Computed values

GaN(10-10), with one OH on each top Ga and one H on each top N, after replacing 2.0 OH per nm² by Cl, reaction OH(surface) + 1/2 Cl2(g) → Cl(surface) + 1/2 O2(g) + 1/2 H2(g), 0.99 nm² cell by r2SCAN+rVV10 (remark: not checked against measurements) -> ΔE_r averaged over coverage from 0 to this value 0.97 eV